breaking of the Si-O bond in SiF₃-OAl(OH)₃⁻ by OH⁻ in aqueous solution, with the anion as a cluster model of a silicate of Al, microsolvated by 3 extra waters, 1 mol/L etchant, associative route
functional: r2SCAN-D4/SMD//B3LYP-D4
remark: this method missed its lab check; continuum solvation is poor at so high a charge; includes the metal's uptake of water; the metal may hold too few waters; forms with a further bridge, which can be much lower, were left out
ΔG_IM4 relative to the sum of the isolated reactants (adduct, T = 25 °C): 9.5 kJ/mol
Gibbs energy change from the separated reactants to the fifth intermediate (adduct) at 25 °C: -7.9 kJ/mol
Gibbs free energy of TS6 (Si-O bond cleavage) relative to the separated reactants at 25 °C: 6.9 kJ/mol
ΔG of the product complex vs. separated reactants (25 °C): -30.3 kJ/mol